DFT results

r2SCAN meta-GGA gives neutral As on the Sb site (As_Sb) (site 1 of 4) in In5GaAs2Sb4 [Pm] (24-atom supercell, elemental reference states) (remark: doubtful: it includes the strain energy of another functional's geometry) a ΔEf of -0.22 eV.